First-principles data

Compound; Symmetry; System; Method; Remark; Energy of substitution [eV]
GeBi2Te4; R-3m; P substituting for Bi, 1 in 8; r2SCAN; doubtful: it includes the strain energy of another functional's geometry; 1.23
ZnNiAs; F-43m; Mg dopant on a Zn site, 1-in-8 replacement; MS-PBEl; doubtful: it includes the strain energy of another functional's geometry; -0.43
Al5WNbTi; P4/mmm; Re dopant on a W site, 1-in-4 replacement; WC; doubtful: it includes the strain energy of another functional's geometry; 0.12
AlCa3Na3P4; P6_3mc; Si dopant on a P site (4-fold site), 1-in-16 replacement; r2SCAN; -; 2.81
Al3Co2Nb; P4/mmm; Zn dopant on an Al site (8-fold site), 1-in-12 replacement; PBEsol; -; 1.04
PtZrS3Se; P3m1; Sb dopant on a S site (site 3 of 3), 1-in-12 replacement; vdW-DF3-opt2; -; 2.74
Mo3W3Ta2; Pmm2; Ti dopant on a Mo site (next to 4 Mo, 2 Ta and 2 W), 1-in-12 replacement; r2SCAN; -; -0.13
GaIr3Sc2; P-3m1; Zn dopant on a Ga site, 1-in-6 replacement; PET-OMat-S (machine-learned potential); -; 0.52
AlPt9Ta2; P4/mmm; Nb dopant on a Ta site, 1-in-4 replacement; PET-OMat-S (machine-learned potential); -; 0.29
AlGa2In3As6; P2; Cd dopant on an In site (site 2 of 2), 1-in-6 replacement; r2SCAN; -; 1.00
YMn3Al4O12; Im-3; Cd substituting for Mn, 1 in 6; PBEsol; not the ground state; 2.92
Bi2O2Te; I4/mmm; Sn substituting for Bi, 1 in 10; vdW-DF2; doubtful: it includes the strain energy of another functional's geometry; -0.28
Cd3AsI3; Pm; Zn dopant on a Cd site (site 3 of 3), 1-in-12 replacement; PET-OMat-S+D3(BJ) (machine-learned potential); -; -0.14
MgCd2STe2; P3m1; Hg substituting for Cd (next to 3 S and 1 Te), 1 in 8; r2SCAN; -; 1.07
Ti6Al2N; Fm-3m; Hf substituting for Ti, 1 in 24; r2SCAN; doubtful: the cells may differ in a second way, such as a distortion that only some of them made, so their differences needn't come from the stated change; 0.21
Ir3Ca5O12; P-62m; Mn dopant on an Ir site, 1-in-6 replacement; vdW-DF-cx; doubtful: it includes the strain energy of another functional's geometry; -2.59
ZnCaO2; P3_121; Ga dopant on a Zn site, 1-in-9 replacement; PBEsol; -; 0.14
Cu4Ni4Ca3; I-42m; Fe dopant on a Cu site, 1-in-12 replacement; r2SCAN+rVV10; -; 0.72
Sr2Zn2GeSn; P-6m2; Si dopant on a Ge site, 1-in-4 replacement; SOGGA; doubtful: it includes the strain energy of another functional's geometry; 0.33
Ta4W3; R-3m; Nb substituting for Ta (next to 5 Ta and 3 W), 1 in 16; r2SCAN+SOC; -; -0.02
Al7Ti6; R-3m; Ge dopant on an Al site (6-fold site), 1-in-28 replacement; LDA; doubtful: it includes the strain energy of another functional's geometry; 0.18
monoclinic fergusonite NbLuO4; -; Se dopant on an O site (3-fold site), 1-in-16 replacement; HSE06; -; 5.46
ZnPtCoMn; F-43m; Au dopant on a Co site, 1-in-8 replacement; PBEsol; -; -0.04
Fe6AlGe; P4/mmm; As substituting for Ge, 1 in 4; PBEsol; -; 0.37